r2SCAN run on amorphous InGaZnO4 generated with a cooling rate of 270 K/ps, H atom (neighbours Ga at 1.70 Å (which has 4 O), In at 1.98 Å (5 O); nearest O at 2.39 and 2.56 Å) at an O vacancy holding two H (charge 0; as two H on metals; the missing O was bonded to 2 In and 2 Ga; nearest metals Ga at 1.8 Å, In at 2.1 Å, Ga at 2.4 Å, In at 2.5 Å and In at 3.6 Å) (remark: such values missed their lab check, which had only other elements; a learned potential made the glass) finished: ²H C_Q = 0.071 MHz, η (EFG) = 0.07
HSE06 on r2SCAN geometries run on In-Ga-Zn oxide (amorphous, 1:3:2 metal atomic ratio), H atom (of a hydroxyl; nearest O at 0.980 and 2.00 Å; its O has Ga at 1.92 Å (which has 5 O), In at 2.18 Å (5 O)) at interstitial H (charge +1; as a hydroxyl; nearest metals Ga at 2.5 Å, In at 2.6 Å, Zn at 2.7 Å, Ga at 2.9 Å and Ga at 3.3 Å) (remark: such values missed their lab check, which had only other elements; a learned potential made the glass) finished: ²H C_Q = 0.250 MHz, η (EFG) = 0.08
LAK on r2SCAN geometries run on amorphous In-Ga oxide (In:Ga = 1:2), H atom (of a hydroxyl; nearest O at 0.977 and 1.79 Å; its O has In at 2.09 Å (which has 5 O), In at 2.15 Å (6 O)) at an O vacancy holding two H (charge +2; as one H on metal and a hydroxyl; the missing O was bonded to 1 In and 2 Ga; nearest metals Ga at 1.8 Å, In at 2.1 Å, Ga at 2.2 Å, In at 3.3 Å and Ga at 3.6 Å) (remark: such values missed their lab check, which had only other elements; a learned potential made the glass; the structure isn't a minimum in HSE06) finished: ²H C_Q = 0.250 MHz, η (EFG) = 0.09
LAK on r2SCAN geometries run on In-Ga-Zn oxide (amorphous, 3:1:2 metal atomic ratio), H atom (neighbours Zn at 1.65 Å (which has 3 O), Zn at 1.72 Å (3 O); nearest O at 2.82 and 2.86 Å) at an O vacancy holding one H (charge +1; as H on metal; the missing O was bonded to 1 In, 1 Ga and 2 Zn; nearest metals Zn at 2.0 Å, Zn at 2.0 Å, In at 2.5 Å, Ga at 2.9 Å and Ga at 3.2 Å) (remark: such values missed their lab check, which had only other elements; a learned potential made the glass) finished: ²H C_Q = 0.047 MHz, η (EFG) = 0.80
r2SCAN run on In-Ga-Zn oxide (amorphous, 2:3:1 metal atomic ratio), H atom (neighbours Ga at 1.62 Å (which has 2 O), In at 2.08 Å (5 O), Zn at 2.25 Å (3 O); nearest O at 2.65 and 2.69 Å) at an O vacancy holding two H (charge 0; as two H on metals; the missing O was bonded to 2 In, 1 Ga and 1 Zn; nearest metals In at 1.8 Å, Ga at 2.1 Å, Zn at 2.4 Å, In at 2.4 Å and In at 3.4 Å) (remark: such values missed their lab check, which had only other elements; a learned potential made the glass) finished: ²H C_Q = 0.070 MHz, η (EFG) = 0.29
r2SCAN run on amorphous In-Ga-Zn oxide (In:Ga:Zn = 2:1:1), H atom (of a hydroxyl; nearest O at 0.980 and 2.06 Å; its O has In at 2.16 Å (which has 5 O), In at 2.22 Å (6 O)) at interstitial H (charge +1; as a hydroxyl; nearest metals Zn at 2.5 Å, In at 2.6 Å, In at 2.7 Å, In at 2.9 Å and In at 3.2 Å) (remark: such values missed their lab check, which had only other elements; a learned potential made the glass) finished: ²H C_Q = 0.256 MHz, η (EFG) = 0.03
r2SCAN run on a-GaZnO (Ga:Zn = 5:1), H atom (neighbours Ga at 1.58 Å (which has 3 O), Ga at 2.06 Å (5 O); nearest O at 2.42 and 2.62 Å) at an O vacancy holding one H (charge +1; as H on metal; the missing O was bonded to 3 Ga; nearest metals Ga at 1.8 Å, Ga at 2.0 Å, Ga at 2.0 Å, Zn at 3.2 Å and Ga at 3.4 Å) (remark: such values missed their lab check, which had only other elements; a learned potential made the glass; includes a lasting rearrangement of the glass) finished: ²H C_Q = 0.079 MHz, η (EFG) = 0.24
r2SCAN run on In-Ga-Zn oxide (amorphous, 3:1:1 metal atomic ratio), H atom (of a hydroxyl; nearest O at 0.968 and 2.37 Å; its O has In at 2.14 Å (which has 6 O), In at 2.17 Å (6 O)) at interstitial H (charge -1; as a hydroxyl; nearest metals In at 2.7 Å, In at 2.8 Å, In at 2.9 Å, Ga at 2.9 Å and Zn at 3.1 Å) (remark: such values missed their lab check, which had only other elements; a learned potential made the glass; it may ionize in a larger cell; metals trap two of the electrons, and in HSE06 such forms are almost never as stable as charge +1; includes a lasting rearrangement of the glass) finished: ²H C_Q = 0.294 MHz, η (EFG) = 0.04